Simulation summary

NbPt2 in Immm, (100) facet, film 7.0 angstroms in thickness by r2SCAN+SOC -> theoretical bandgap 0.00 eV